DFT results

At the DD-PBE0 on HSE06 geometries level, S on N's site next to a vacancy of Ga in wurtzite GaN [P63mc] (charge -1, spin 1/2, about C1 symmetry, nucleus: Ga with 4 N at 1.92 to 1.95 Å, 1.94 Å from the atom with the most spin) shows a ⁶⁹Ga nuclear quadrupole coupling eQV_zz/h of 12.1 MHz and a Voronoi spin population of the atom of -0.002 electrons.
According to r²SCAN on HSE06 geometries, a Pd_Ga center in β-gallia [C2/m] (charge -1, spin 1, on the Ga site with 6 O at a mean 2.00 Å, about Cs symmetry, nucleus: Ga with 6 O at 1.89 to 2.09 Å, 3.06 Å from the atom with the most spin, mean of 2 alike) has a ⁶⁹Ga nuclear quadrupole coupling eQV_zz/h of -7.17 MHz and a Voronoi spin population of the atom of -0.001 electrons.